First-principles data

Formula, Case, Theory, Remark, Δns in the atomic sphere relative to the same atom without the defect
non-crystalline In–Ga–Zn oxide with [In]:[Ga]:[Zn] = 3:1:2, "In atom (with a share of the trapped electrons; neighbours O at 2.11, 2.13 and 2.25 Å; nearest metal Zn at 2.76 Å; 2.4 Å from the defect) at interstitial H (charge -1; as a hydroxyl; nearest metals Zn at 2.2 Å, In at 2.4 Å, In at 2.6 Å, In at 2.7 Å and Ga at 3.0 Å)", DFT-r2SCAN, "a learned potential made the glass; metals trap two of the electrons, and in HSE06 such forms are almost never as stable as charge +1", 0.24
non-crystalline InGaZnO4 formed by cooling at 270 kelvin per picosecond, "Ga atom (with a share of the trapped electrons; neighbours O at 1.86, 1.87 and 1.95 Å; nearest metal Zn at 2.64 Å; 1.52 Å from the defect) at an O vacancy (charge 0; the missing O was bonded to 1 In, 2 Ga and 1 Zn; nearest metals Ga at 1.5 Å, Zn at 1.7 Å, Ga at 2.4 Å, In at 2.5 Å and In at 3.5 Å)", DFT-r2SCAN, a learned potential made the glass, 0.10
amorphous In-Ga-O with In:Ga = 3:1, "In atom (with a share of the trapped electrons; neighbours O at 2.07, 2.15, 2.16 and 2.19 Å; nearest metal In at 2.87 Å; 2.19 Å from the defect) at an O vacancy (charge 0; the missing O was bonded to 4 In; nearest metals In at 1.8 Å, In at 2.2 Å, In at 2.3 Å, In at 2.4 Å and Ga at 3.6 Å)", DFT-r2SCAN, a learned potential made the glass, 0.08
amorphous In-Ga-Zn oxide (In:Ga:Zn = 1:3:6), "Ga atom (with a share of the trapped electrons; neighbours O at 1.83, 1.83 and 1.93 Å; nearest metal Zn at 2.64 Å; 1.58 Å from the defect) at an O vacancy (charge 0; the missing O was bonded to 1 Ga and 3 Zn; nearest metals Ga at 1.6 Å, Zn at 1.6 Å, Zn at 1.9 Å, Zn at 2.5 Å and Zn at 3.3 Å)", DFT-r2SCAN, a learned potential made the glass, 0.06
non-crystalline In–Ga–Zn oxide with [In]:[Ga]:[Zn] = 1:1:2, "In atom (with a share of the trapped electrons; neighbours O at 2.10, 2.15 and 2.23 Å; nearest metal Zn at 2.78 Å; 1.76 Å from the defect) at an O vacancy (charge 0; the missing O was bonded to 1 In and 2 Zn; nearest metals In at 1.8 Å, Zn at 1.8 Å, Zn at 2.2 Å, Zn at 2.8 Å and In at 3.4 Å)", DFT-r2SCAN, a learned potential made the glass, 0.14
amorphous In-Ga-O with In:Ga = 1:2, "Ga atom (with a share of the trapped electrons; neighbours O at 1.89, 1.90 and 1.95 Å; nearest metal In at 2.62 Å; 3.42 Å from the defect) at interstitial H (charge -1; as a hydroxyl; nearest metals Ga at 2.3 Å, Ga at 2.6 Å, Ga at 2.7 Å, In at 2.8 Å and Ga at 3.1 Å)", DFT-r2SCAN, "a learned potential made the glass; metals trap two of the electrons, and in HSE06 such forms are almost never as stable as charge +1; includes a lasting rearrangement of the glass", 0.13
amorphous Ga-Zn oxide (Ga:Zn = 1:5), "Zn atom (with a share of the trapped electrons; neighbours O at 2.02, 2.03 and 2.10 Å; nearest metal Ga at 2.52 Å; 1.68 Å from the defect) at an O vacancy (charge 0; the missing O was bonded to 1 Ga and 2 Zn; nearest metals Ga at 1.6 Å, Zn at 1.7 Å, Zn at 2.4 Å, Zn at 2.8 Å and Zn at 2.8 Å)", DFT-r2SCAN, a learned potential made the glass, 0.05
non-crystalline In–Ga–Zn oxide with [In]:[Ga]:[Zn] = 5:1:6, "Ga atom (with a share of the trapped electrons; neighbours O at 1.82, 1.91, 2.02 and 2.03 Å; nearest metal In at 2.85 Å; 1.67 Å from the defect) at an O vacancy (charge 0; the missing O was bonded to 1 In, 1 Ga and 2 Zn; nearest metals Ga at 1.7 Å, In at 1.8 Å, Zn at 1.9 Å, Zn at 2.8 Å and Zn at 2.9 Å)", DFT-r2SCAN, a learned potential made the glass, 0.04
non-crystalline In–Ga–Zn oxide with [In]:[Ga]:[Zn] = 2:1:2, "In atom (with a share of the trapped electrons; neighbours O at 2.17, 2.17, 2.37, 2.47 and 2.56 Å; nearest metal In at 2.79 Å; 3.9 Å from the defect) at an O vacancy holding one H (charge -1; as H on metal; the missing O was bonded to 1 In, 1 Ga and 1 Zn; nearest metals Ga at 1.9 Å, Zn at 1.9 Å, In at 2.2 Å, In at 3.5 Å and Ga at 3.5 Å)", DFT-r2SCAN, "a learned potential made the glass; it may ionize in a larger cell; metals trap two of the electrons, and in HSE06 such forms are almost never as stable as charge +1", 0.18